At the r2SCAN+rVV10//rev-vdW-DF2 level, the reaction MoH2Cp2* → MoHCp2* + H* on Si-terminated tetragonal MoSi2(112) precovered with 4.8 I per nm² (cell cross-section 1.65 nm^2) (remark: the same calculation in rev-vdW-DF2 missed its lab check on clean surfaces' barriers; the surface itself rearranges; the layer rearranges into a higher form than its reference, and a lower one may exist) shows a forward activation barrier from the adsorbed reactant of 0.68 eV.